DFT results

In3PAs2 [P3m1, #156], neutral In monovacancy (VIn) (site 6 of 6), 48-atom cell, from the pure elements by SevenNet-0+D3(BJ) (machine-learned potential) -> defect formation energy 1.62 eV
Zr2NbAu [P4/mmm, #123], neutral Nb monovacancy (VNb), 32-atom cell, from the pure elements by BEEF-vdW (remark: doubtful: it includes the strain energy of another functional's geometry) -> defect formation energy 1.61 eV
Mg4Pt2PdAg [R-3m], (11-20) surface, 6.7 Å film by HSE06 -> calculated energy band gap 0.00 eV
perovskite LaNiO3 [R-3c, #167], Na incorporated on the La sublattice (NaLa), 1 in 8 by r²SCAN (remark: doubtful) -> DOS near EF (about ±0.4 eV) 0.156 states/eV per atom, cell spin magnetic moment 6 Bohr magnetons, maximum local spin moment 0.867 Bohr magnetons
Mg3CdO4 [Pmn2_1, #31], Cu incorporated on the Cd sublattice (CuCd), 1 in 4 by r²SCAN -> ΔE_sub 1.80 eV
MoNiAs [P-62m, #189], P incorporated on the As sublattice (PAs) (3-fold site), 1 in 9 by HSE06 -> ΔE_sub -1.00 eV
USAs [P4/nmm, #129], neutral As on the S site (AsS), 24-atom cell, from the pure elements by PET-OMat-S (machine-learned potential) -> defect formation energy 1.34 eV
BeZn3S4 [P-43m, #215], Ga incorporated on the Zn sublattice (GaZn), 1 in 12 by GW (G0W0@HSE06) -> calculated maximum gap around the Fermi energy 2.617 eV, calculated occupied-unoccupied gap 0.987 eV
Hf5SSe8Te [Cm], sheet, 2 layers by vdW-DF-cx -> ionization potential (IP) 5.51 eV
(11-20)-oriented Co3AgCu3 surface [R3m, #160], 6.4 Å film by GGA-PBEsol (remark: doubtful) -> electron spin polarization in an energy window around EF -57.80 %
Y6MnAs2 [P-62m], (10-10) surface, 13.5 Å film by GGA-PBEsol -> DOS near EF (about ±0.2 eV) 0.882 states/eV per atom, electron spin polarization in an energy window around EF 12.73 %, maximum local spin moment 2.018 Bohr magnetons
BaCrSeO6 [C2, #5], neutral Ne at an interstitial site (Ne_i), 27-atom cell, from the pure elements by r²SCAN -> defect formation energy 0.68 eV
Pd4P [I4_1/a, #88] by GGA-PBEsol -> DOS near EF (about ±0.2 eV) 0.415 states/eV per atom, Voigt–Reuss–Hill shear modulus 45.31 GPa, aggregate Young's modulus Y (VRH) 125.7 GPa, elastic stiffness constant C11 262.3 GPa, elastic stiffness constant C12 125.5 GPa, elastic stiffness constant C13 156.4 GPa; vs experiment: Pd4P (amorphous): shear modulus 28.2 GPa, Young's modulus 80.5 GPa
Cd4TeSe2S [Pm, #6] by r²SCAN -> conduction-band effective mass 0.10 m_e
(100)-oriented Au4In2SnSb surface [I4/mmm, #139], 14.0 Å film by GGA-PBEsol (remark: doubtful) -> DOS near EF (about ±0.2 eV) 0.473 states/eV per atom
Y2Pd6B [P4/mmm, #123], neutral Pd monovacancy (VPd) (14-fold site), 36-atom cell by r²SCAN -> average outward relaxation of the first-neighbor shell around the defect -1.261 angstrom, max. displacement of host atoms 1.261 angstrom
PdCuSn2 [P-3m1], (11-20) surface, 6.1 Å film by N12 (remark: doubtful: it includes the strain energy of another functional's geometry) -> γ_surf 0.90 J m-2
FeSeS [P2_13, #198] by GGA-PBEsol -> lowest optical-branch frequency at the BZ center (negative for an imaginary mode) 169.3 1/cm
CoPt6In [Pmmm, #47], Ni incorporated on the Co sublattice (NiCo), 1 in 4 by GGA-PBEsol -> cell length a 3.911 angstrom, unit cell dimension b 3.913 angstrom, lattice parameter c 7.846 angstrom, average distance from the impurity site to the 12 nearest atoms 2.724 angstrom, relative change in mean atomic volume -0.093 %
Sr2TiPbO6 [P2_1/c, #14], N incorporated on the O sublattice (NO) (site 2 of 3), 1 in 24 by HSE06 (remark: doubtful: it includes the strain energy of another functional's geometry) -> ΔE_sub 5.12 eV
Ti3CAsN [P-3m1], P substituting for N, 1 in 8 by HSE06 (remark: doubtful: it includes the strain energy of another functional's geometry) -> ΔE_sub 2.60 eV
Mg2SiGeO6 [Cm, #8] by rigid-ion Morse (force field) (remark: doubtful: it relaxed to a cell whose proportions differ from the given one's by over 8%) -> bulk modulus 138 GPa
(10-10)-oriented YPt2Sn surface [P6_3/mmc, #194], 11.7 Å film by SOGGA -> DOS near EF (about ±0.2 eV) 0.498 states/eV per atom
Ta3Pt [Pm-3n] by GGA-PBEsol -> longitudinal sound velocity vl (polycrystalline) 4.578 km s⁻¹, vt (polycrystal) 2.366 km s⁻¹, Debye temperature derived from elastic moduli 307.1 K